HSE06+D3 run on rhombohedral Ge2Se3 (R-3m) finished: density = 6.08 g/cm3, ΔE vs. competing phases = 68 meV/atom
r2SCAN meta-GGA run on Sc7VB16 (P6/mmm) finished: density = 3.84 g/cm3, ΔE vs. competing phases = 8 meV/atom, cohesive energy of the solid = 6.37 eV atom⁻¹, density of states at the Fermi level = 0.26 per eV per atom
r2SCAN meta-GGA run on rhombohedral MnMgLa2O6 (R-3), interstitial He (remark: in a cell of 20 atoms) finished: He binding energy (one added atom) = -2.06 eV, ΔV_rel(He_i) = 6.5 Å3
r2SCAN meta-GGA run on Ni3Ga7 (Im-3m), (110) surface, no spin finished: vacuum work function = 4.4 eV
r2SCAN meta-GGA run on hexagonal Ni6NdGe4 (P-6m2), interstitial H (remark: 4f moments left out) finished: H binding energy (one added atom) = -0.55 eV, ΔV_rel(H_i) = 3.1 Å3, ΔM_tot of the cell on adding one H atom = 0.00 Bohr magnetons
r2SCAN meta-GGA run on rhombohedral La6TeO12 (R-3) finished: incompressibility = 129 GPa
r2SCAN0 run on cubic TiMg31O32 (Pm-3m) finished: enthalpy of formation = -3.0 eV atom⁻¹
r2SCAN+rVV10 run on orthorhombic SnPtTe (Pca2_1) finished: net magnetic moment μ = 0.0 Bohr magnetons per atom
r2SCAN+rVV10 run on Ca2SiSe4 (Pnma) finished: density = 3.61 g/cm3, ΔE vs. competing phases = 8 meV/atom, cohesive energy of the solid = 4.41 eV atom⁻¹
r2SCAN+rVV10 run on trigonal CaSb4Te7 (P-3m1), (10-12) facet finished: specific surface energy = 0.5 J m⁻²
r2SCAN meta-GGA run on monoclinic TiGeSi (C2/c) finished: volume per atom = 15 Å³/atom
r2SCAN meta-GGA run on AgTaWO6 (R3) finished: net magnetic moment μ = 0.0 Bohr magnetons per atom